Simulation summary

Q: What does DFT-r2SCAN give for Hf₀.₅Zr₀.₅O₂ in the orthorhombic Pbcn structure (Hf₁₆Zr₁₆O₆₄ SQS supercell, one configuration, matched to the polar phase's (001) plane at -3% biaxial strain, own lowest-energy orientation) (remark: not checked against measurements)?
A: The calculated energy gap is 5.14 eV.

Task: estimate the DFT-r2SCAN result for Si₃Ge:Al (P-4m2, 12.5% of Ge sites, [Al] = 1.5×10²¹ cm⁻³) (ordered alloy phase, periodic dopants in the neutral charge state, undoped r2SCAN lattice vectors, spin-orbit effects omitted) (remark: not checked against measurements).
Answer: energy of the conduction valley at 0.33 of the way from Γ to Z relative to the band edge (undoped host) 0.189 eV and change on doping in the energy of the conduction valley at 0.33 of the way from Γ to Z relative to the band edge -0.040 eV

Q: What does transition-state theory on r2SCAN+rVV10 give for the reaction Si-CH3 + CH3OH → Si-OCH3 + CH4 of one molecule with one Si-CH3 bond in hydrogenated a-SiCN containing 39 atom % H (Si₃₆N₂₂C₂₈H₅₄ supercell) (single typical site: bond length 1.87 Å, Si under attack with 1 H and 3 C neighbors, departing C with 3 H and 1 Si neighbors at 105°, 113° and 114° to the bond) (remark: not checked against measurements; the glass is a bond-switching model; may be several orders of magnitude too high; no tunnelling or back reaction)?
A: The decadic logarithm of the rate coefficient in s⁻¹ for a molecule in the site neighbouring the bond at 25 °C is -28.1 and the base-10 logarithm of the per-bond reaction rate in s⁻¹ under equilibrium with the gas phase (p = 1 bar, T = 25 °C) is -28.1.

Task: estimate the r2SCAN+rVV10 result for wz-GaN with a cation-site Sc concentration of 25% ((0001) film, -1% biaxial strain, Ga₃₆Sc₁₂N₄₈ SQS cell, homogeneous polarization switching via the h-BN-like structure).
Answer: VTS per cation 22.62 Å^3, c/a ratio at the saddle point 1.544 and calculated energy gap (at the transition state) 2.58 eV

Q: What does B2GP-PLYP-D3(BJ)//ωB97X-D3(BJ) give for the gas-phase dissociative electron attachment e⁻ + AlMe2Br → AlMe2 + Br⁻ (remark: not checked against measurements)?
A: The thermodynamic threshold (T = 0 K) is 1.31 eV.

Q: What does B3LYP-D4/C-PCM with no outer waters give for the neutral complex [WOF₃(OH)(H₂O)] in water (singlet state, distorted octahedral geometry)?
A: The bond length r(O-H) at the H bearing the most positive charge is 0.973 Å, the vibrational ZPE is 125.0 kJ mol⁻¹ and the number of atoms coordinated to W is 6.

Q: What does ωB97M-V//ωB97X-D3(BJ) give for the gas-phase ion-pair formation e⁻ + SnCl2(NCMe) → SnCl(NCMe)⁺ + Cl⁻ + e⁻ (NCMe: acetonitrile) (remark: not checked against measurements)?
A: The thermodynamic threshold (T = 0 K) is 6.39 eV.

Q: What does optB88-vdW//rev-vdW-DF2 give for the reaction MoCp2Cl2* + Zn* → MoCp2Cl* + ZnCl* on Mo(110) (remark: the same calculation in rev-vdW-DF2 missed its lab check; the path may rise further; the barrier may be far too high, as the path may not begin at the reactant's lowest pose; only an estimate, as no saddle converged)?
A: The activation barrier with respect to the separately adsorbed reactants is 2.38 eV.

Task: estimate the optB88-vdW//rev-vdW-DF2 result for the reaction Cu(s) + Zn(C2H5)2(g) → CuZn(s) + 3/2 C(s) + 5/2 CH4(g) (remark: this method missed its lab check, putting depositions too far uphill).
Answer: electronic energy change of the reaction, ΔE -2.42 eV, reaction Gibbs energy at 200 °C with all gaseous species at partial pressures of 1 bar -3.21 eV, reaction Gibbs energy at 300 °C with all gaseous species at partial pressures of 1 bar -3.36 eV and reaction Gibbs energy at 400 °C with all gaseous species at partial pressures of 1 bar -3.49 eV

Q: What does HSE06+rVV10 on r2SCAN+rVV10 geometries give for one Ca atom on unsupported monolayer h-BN with a four-atom pore (one B and its three neighbours missing) (remark: the same calculation in r2SCAN+rVV10 missed its lab check)?
A: The binding energy at the most stable site, relative to the free atom (positive = bound) is 0.99 eV, the ETS − E_free atom for penetration through the sheet is -0.64 eV, the relative energy of the deepest site (zero: adatom on pristine sheet) is -0.77 eV and the energy difference between the penetration transition state and an adatom on the pristine sheet, positive if the transition state is higher is -0.42 eV.

Q: What does B3LYP-D4/C-PCM give for TS2 (aqueous In–O cleavage by HF₂⁻, In(OH)F(H₂O)-OIn(OH)₂(H₂O) cluster model of In₂O₃) (3 further explicit waters, etchant at 1 mol/L, a path on which the metal first binds the new group; at this point: In-O breaks)?
A: The length of the In–O bond to the leaving group is 2.950 Å and the magnitude of the unstable-mode frequency is 109 1/cm.

Task: estimate the DFT-HSE06 result for the nitrogen-oxygen pair (N_{Si}–Oᵢ) in Si (silicon) (most stable geometry for each charge state) (remark: it may have changed its form).
Answer: formation energy shift for q = -1 at EF = EV under -2% in-plane biaxial strain on (001), energetically preferred orientation -454 meV

Task: estimate the r2SCAN on r2SCAN+rVV10 geometries result for the reaction Hf-O + NH3 → Hf-NH2 + H-O of one molecule with one Hf-O bond in a-HfO₂ (representative scissile bond of 2.25 Å, attacked Hf center 6-fold coordinated by O, departing O 3-fold by Hf, angled 106° and 140° from that bond) (remark: barely checked against measurements; a learned potential made the glass; other bonds change too; probably about 0.2 eV too low, to judge by coupled cluster on molecules; the search is unsure in glasses with a metal; the attacked bond doesn't fully break).
Answer: relative TS energy ΔETS (w.r.t. the gas-phase reactant and guest-free glass) 2.79 eV

Q: What does optB88-vdW//rev-vdW-DF2 give for CHOH* on Pt(111) (remark: the same calculation in rev-vdW-DF2 missed its lab check)?
A: The reaction energy to form it from the gases CH₄, H₂O and H₂ is 1.00 eV.

Q: What does ωB97X-D3(BJ) give for the gas-phase oxidative addition Rh(hfac)(CO)2 + SiH4 → RhH(SiH3)(hfac)(CO)2 (hfac: hexafluoroacetylacetonate)?
A: The internuclear distance R(Si-H) of the ruptured bond in the reaction product is 2.62 Å, the MBO of the broken Si–H bond in the product is 0.04, the length of the newly formed Rh–Si bond in the product is 2.33 Å, the Mayer bond order of the product's new rhodium–silicon bond is 0.92, the length of the newly formed Rh–H bond in the product is 1.54 Å and the Mayer bond order of the product's new rhodium–hydrogen bond is 0.89.

Q: What does RPBE on r2SCAN+rVV10 geometries give for 1T-SnS₂ monolayer, free-standing, with adjacent upper-face and lower-face S vacancies at minimum separation and one W atom (remark: the same calculation in r2SCAN+rVV10 missed its lab check)?
A: The ETS − E_free atom for penetration through the sheet is -4.85 eV and the energy difference between the penetration transition state and an adatom on the pristine sheet, positive if the transition state is higher is 0.34 eV.

Q: What does DFT-r2SCAN give for an O atom (bonded to 1 In, 2 Ga and 1 Zn; to 1 In and 2 Ga without the defect; 2.91 Å from the defect) at interstitial H (charge -1; as H on metal; nearest metals Zn at 1.7 Å, In at 1.9 Å, Zn at 2.7 Å, In at 2.9 Å and Ga at 3.3 Å) in amorphous InGaZnO₄ (remark: such values missed their lab check; a learned potential made the glass; usually not the lowest form at this charge; includes a lasting rearrangement of the glass)?
A: The oxygen-17 quadrupolar coupling C_Q is 4.04 MHz and the quadrupole asymmetry parameter η is 0.48.

Q: What does LAK ΔSCF on r2SCAN geometries give for an In atom (with a share of the trapped electrons; neighbours O at 2.05, 2.07 and 2.29 Å; nearest metal In at 2.87 Å; 1.62 Å from the defect) at an O vacancy (charge 0; the missing O was bonded to 4 In; nearest metals In at 1.6 Å, In at 1.8 Å, In at 2.2 Å, In at 2.5 Å and In at 3.6 Å) in amorphous In₂O₃ (remark: not checked against measurements; a learned potential made the glass)?
A: The In 3d core-level shift (CLS) from the mean In binding energy in the pristine film is -0.43 eV.

Q: What does DFT-r2SCAN give for a Ga atom (bonded to 4 O; 3.69 Å from the defect) at an O vacancy (charge 0; the missing O was bonded to 2 Ga and 1 Zn; nearest metals Ga at 1.5 Å, Ga at 1.8 Å, Ga at 3.2 Å, Zn at 3.3 Å and Zn at 3.4 Å) in amorphous In-Ga-Zn-O (In:Ga:Zn = 1:1:2) (remark: such values missed their lab check; a learned potential made the glass; includes a lasting rearrangement of the glass)?
A: The quadrupole interaction constant C_Q of the ⁷¹Ga nucleus is 12.1 MHz and the quadrupole asymmetry parameter η is 0.57.

Q: What does transition-state theory on r2SCAN+rVV10 give for the reaction O-HfCl3* + H2O → O-HfCl2(OH)* + HCl (co-reactant's ligand exchange; following O-H* + HfCl4 → O-HfCl3* + HCl; the grafted Hf is bonded to two O and one OH of the surface) on non-crystalline Ta₂O₅ with 4.7 surface OH per nm² (surface supercell of 1.27 nm²) (remark: this method missed its lab check on barriers; a lower path may exist; one patch of a glass that a learned potential made; other bonds change too; the barrier may be largely the molecule's release from another site; the products lie above the transition state)?
A: The log10 k_ads→TS (k in s⁻¹) at 400 °C is 6.6.

Task: estimate the DFT-r2SCAN result for Cl interstitial in an amorphous Ga-Zn mixed oxide (Ga:Zn = 5:1 by moles of metal) (charge -1, as a chloride ion, with Cl bonded to Ga at 2.38 Å, Ga at 2.44 Å, Zn at 2.82 Å) (remark: a learned potential made the glass).
Answer: highest harmonic wavenumber of the defect with the host atoms frozen 266 1/cm and Bader charge on that Cl atom -0.64 e

Q: What does DFT-r2SCAN give for a Zn atom (bonded to 4 O; 3.91 Å from the defect) at interstitial H (charge -1; as H on metal; nearest metals In at 1.9 Å, In at 1.9 Å, In at 3.1 Å, Zn at 3.1 Å and Zn at 3.2 Å) in amorphous In-Zn-O with In:Zn = 1:2 (remark: such values missed their lab check; a learned potential made the glass; usually not the lowest form at this charge)?
A: The nuclear quadrupole coupling constant C_Q of ⁶⁷Zn is -16.3 MHz and the quadrupole asymmetry parameter η is 0.68.

Q: What does HSE06-D3(BJ)//r2SCAN+rVV10 give for the reaction O-H* + HfCp(NMe2)3 → O-Hf(C5H5)(NMe2)2* + HNMe2 (HfCp(NMe2)3 = (cyclopentadienyl)tris(dimethylamido)hafnium) at a full inhibitor layer of bis(dimethylamino)dimethylsilane (bound by SiMe2(NMe2)2 + H* → SiC4H12N* + C2H7N; 2.1 per nm²) on non-crystalline SiO₂ with 4.1 surface OH groups per square nanometer (supercell area of 1.45 nm²) (remark: not checked against measurements; includes a rearrangement of the surface; one patch of a glass that a learned potential made; the slab has a lower form)?
A: The ΔEr for forming the adsorbed products from the non-interacting reactants is -0.83 eV and the reaction energy to the fully separated products, referenced to the separated reactants is -0.57 eV.

Task: estimate the DFT-r2SCAN result for substitutional Os solute on the Au site at a coherent (111) twin boundary in Au (gold) [Fm3̄m] (remark: not checked against measurements).
Answer: segregation energy at the site closest to the fault plane (negative = bound) 0.079 eV and E_seg at the most stable site near the fault, negative for binding 0.051 eV